First-principles data

Task: estimate the DFT-PBEsol result for neutral Va_Zn in V2Co2Zn in P4/mbm (30-atom cell, from the pure elements).
Answer: energy of formation 2.30 eV

Q: What does r2SCAN+rVV10 give for a (1 1 1) slab of WIr3 in Pm-3m (8.9 Å film)?
A: The density of states N(E) averaged over approximately EF ± 0.2 eV is 0.613 states/eV per atom.

Q: What does DFT-PBEsol give for Ni substituting for Pd (site 1 of 2) in Hf5Pd3 in P4/mmm (1 in 12)?
A: The density of states N(E) averaged over approximately EF ± 0.4 eV is 0.792 states/eV per atom.

Q: What does DFT-HSE06 give for Sc2Ga3AlN6 in Cmmm?
A: The a is 4.331 angstrom, the cell parameter along the b axis is 12.80 angstrom, the unit-cell parameter c is 4.319 angstrom, the D_calc is 5.688 g/cm³, the average distance from each atom to its closest neighbor is 2.089 angstrom and the shortest interatomic contact is 2.071 angstrom.